Task: estimate the r2SCAN+SOC result for the (010) surface of orthorhombic Zr3N2 (zirconium nitride) in Immm (9.0 Å film).
Answer: electron work function 3.1 eV